Computed values

compound, space group, theory, total magnetic moment per atom [μB/atom]
V2PtS4Se2, "P3m1, #156", rVV10, 0.2